Computed values

| Compound | Case | Method | Remark | ⁴⁷Ti principal hyperfine coupling constant (smallest in magnitude) [MHz] | Intermediate-magnitude principal value of the ⁴⁷Ti hyperfine tensor [MHz] | ⁴⁷Ti hyperfine matrix eigenvalue with the largest absolute value [MHz] | Core correction A1c to the isotropic ⁴⁷Ti HFCC [MHz] |
|---|---|---|---|---|---|---|---|
| rutile (TiO2) | oxygen monovacancy (VO), charge 0, spin 1, about C1 symmetry, nucleus: Ti with 6 O at 2.00 to 2.03 Å, with the most spin | hybrid DFT (HSE06) | hardly checked against measurements for such a metal; much of the isotropic part may be the PAW potential's error; the orbital term is left out, and may be large | 5.45 | 11.0 | 28.3 | 24.1 |